{"formula": "zinc-blende indium(III) phosphide", "case": "V_{P} defect, charge 0, spin 1/2, about D2d symmetry, nucleus: P with 4 In at 2.56 Å, 6.54 Å from the atom with the most spin, mean of 8 alike", "xc": "DD-PBE0 on HSE06 geometries", "remark": "this charge is never the stable one; a mean over unlike nuclei or directions; the isotropic part lacks core polarization", "³¹P Fermi contact hyperfine constant [MHz]": 17.9, "anisotropic part of the ³¹P hyperfine tensor, (A∥ − a_iso)/2 [MHz]": 2.26}
{"formula": "beta-silicon nitride", "sg": "P63/m, No. 176", "case": "C_{Si}-P_{Si}, charge 0, spin 1/2, about C1 symmetry, nucleus: P with 4 N at 1.54 to 1.69 Å, part of the defect, 3.36 Å from the atom with the most spin", "xc": "DD-PBE0 on HSE06 geometries", "remark": "the isotropic part lacks core polarization", "³¹P Fermi contact hyperfine constant [MHz]": 5.36, "anisotropic part of the ³¹P hyperfine tensor, (A∥ − a_iso)/2 [MHz]": -0.96}